Simulation summary

Q: What does r2SCAN give for V_O near the SiO2/polar-face 4H-SiC interface (model 3) (3.8 Å into the amorphous SiO2 from interface 1, the Si face, (0001), of 4H-SiC against SiO2, at a site bonded to 2 Si, Fermi level at the VBM of 4H-SiC, against O2 molecules) (remark: one site in one model; includes a wider rearrangement of the stack; its rebonding leaves an atom further out short of a bond; not converged with the cell's size; not checked against measurements)?
A: The defect formation energy E_f for q = +2 is 4.29 eV.

Task: estimate the optB88-vdW//rev-vdW-DF2 result for adsorbed CH2CH2OH on Rh(111) with preadsorbed PF3 at 3.0 per nm² (supercell area of 1.01 nm²) (remark: the same calculation in rev-vdW-DF2 missed its lab check on clean surfaces).
Answer: formation energy relative to CH4(g), H2O(g) and H2(g) 1.19 eV and ΔE_ads relative to the clean surface (positive = weaker adsorption) -0.15 eV

Q: What does rev-vdW-DF2 give for the RhCl2 adsorbate on the RhAl(110) slab with mixed Al–Rh termination and a pre-existing I adlayer of 4.9 atoms/nm² (supercell area of 1.01 nm²) (remark: this method missed its lab check on clean surfaces)?
A: The formation energy w.r.t. Rh(s) + HCl(g) + H2(g) is -0.68 eV and the ΔE_ads relative to the clean surface (positive = weaker adsorption) is 0.96 eV.

Q: What does HISS give for interstitial O near the interface of amorphous Al2O3 on amorphous SiO2 (2.6 Å into the amorphous Al2O3 from interface 1, bonded to 1 Al + 1 Si at charge +1, bonded to 1 Al + 1 Si at charge -2, Fermi level at the VBM of amorphous Al2O3, against O2 molecules) (remark: one site in one model; the defect moves or rebonds away from this site; not checked against measurements)?
A: The defect formation energy E_f for q = +1 is 0.16 eV and the defect formation energy E_f for q = 0 is 1.63 eV.

Q: What does RPBE//rev-vdW-DF2 give for Zr(C2H4)Cl3 at Al-terminated ZrAl3(110) (D0₂₃ phase) (remark: the same calculation in rev-vdW-DF2 missed its lab check)?
A: The energy of formation from Zr(s), CH4(g), HCl(g) and H2(g) is -3.21 eV.

Q: What does optB88-vdW//rev-vdW-DF2 give for CH2OH adsorbed on Mo(321) precovered with 1.2 C6H6 per nm² (1.67 nm² cell) (remark: the same calculation in rev-vdW-DF2 missed its lab check on clean surfaces)?
A: The formation energy relative to CH4(g), H2O(g) and H2(g) is 0.36 eV.

Task: estimate the HISS result for an O vacancy near the interface of amorphous Y2O3 on amorphous SiO2 (0.2 Å into the amorphous SiO2 from interface 1, at a site bonded to 2 Si + 1 Y, Fermi level at the VBM of amorphous Y2O3, against O2 molecules) (remark: one site in one model; not converged with the cell's size; not checked against measurements).
Answer: defect formation energy E_f for q = +2 2.21 eV

Task: estimate the HSE06 result for interstitial H in amorphous In-La oxide (In:La = 5:1) (mean over 4 sites with 2 In + 1 La around the site, Fermi level at the conduction band minimum, against ½H2) (remark: a learned potential made the glass; not checked against measurements).
Answer: E_f (q = -1, hydride only at q = -1) 1.23 eV

Q: What does HSE06 (relaxed in HSE06) give for a-Ga-Zn-O (Ga:Zn = 1:5) containing an O_i defect (at a site where it sits at charge 0 as a peroxide ion, one O bonded to Zn at 2.02, 2.03 and 2.10 Å, the other O to Zn at 1.96 and 2.16 Å, EF at the CBM, referenced to ½O2) (remark: a learned potential made the glass; not checked against measurements, and a related check on crystals missed; one site in one model; includes a lasting rearrangement of the glass)?
A: The E^f (q = -1) is -0.03 eV.

Q: What does RPBE//rev-vdW-DF2 give for NiCl on the Al-precovered (12.8 atoms nm⁻²), Al/Ni-terminated NiAl(110) surface (supercell area of 0.94 nm²) (remark: the same calculation in rev-vdW-DF2 missed its lab check on clean surfaces)?
A: The formation energy w.r.t. Ni(s) + HCl(g) + H2(g) is -1.47 eV and the ΔE_ads relative to the clean surface (positive = weaker adsorption) is -1.25 eV.

Task: estimate the HISS result for N on O's site near the interface of amorphous Al2O3 on amorphous InGa3Zn2O8 (1.2 Å into the amorphous Al2O3 from interface 1, at a site bonded to 2 Al + 1 Ga, Fermi level at the VBM of amorphous InGa3Zn2O8, against N2 molecules and O2 molecules) (remark: one site in one model; not checked against measurements).
Answer: defect formation energy E_f for q = 0 5.05 eV and defect formation energy E_f for q = -1 7.76 eV

Q: What does r2SCAN give for an O vacancy holding one H in amorphous In-Ga-Sn-Zn oxide (In:Ga:Sn:Zn = 2:1:1:2) (mean over sites, Fermi level at the conduction band minimum, against ½O2 and ½H2) (remark: a learned potential made the glass; not checked against measurements; some of its traps are shallow in r2SCAN, and may ionise in a larger cell; at some sites another trap is over 1 eV lower)?
A: The E^f (q = -1) is 4.94 eV.

Q: What does RPBE//rev-vdW-DF2 give for Ir(C2H4)2* on Ir(100) (remark: the same calculation in rev-vdW-DF2 missed its lab check; a bond is so stretched that an adsorbate may be little more than its pieces)?
A: The formation energy w.r.t. Ir(s) + CH4(g) + H2(g) is 3.57 eV.

Q: What does DD-PBE0 give for Cl-doped amorphous In-Ga-O (one Cl_O, In:Ga = 1:5) (on a threefold O site with Ga neighbors at 1.87, 1.91 and 1.92 Å in the pristine host, Fermi energy at the conduction band edge, with respect to ½Cl2 and ½O2) (remark: a learned potential made the glass; not checked against measurements; one site in one model; includes a lasting rearrangement of the glass)?
A: The E^f (q = +1) is 2.65 eV.

Task: estimate the HISS result for O interstitial near the interfaces of HfO2 on SiO2 on Si(001) (2.0 Å into the amorphous SiO2 from interface 2, the first interface of SiO2 with HfO2, bonded to 1 Hf + 1 Si at charge -2, Fermi level at the VBM of Si, against O2 molecules) (remark: one site in one model; not checked against measurements).
Answer: defect formation energy E_f for q = -2 -1.69 eV

Task: estimate the rev-vdW-DF2 result for O adatom on the Si-terminated (011) facet of IrSi, with lattice parameters b < a < c and 2.5 OH per nm² preadsorbed (supercell area of 1.57 nm²) (remark: this method missed its lab check on clean surfaces).
Answer: energy of formation from H2O(g) and H2(g) 0.03 eV and ΔE_ads relative to the clean surface (positive = weaker adsorption) -0.14 eV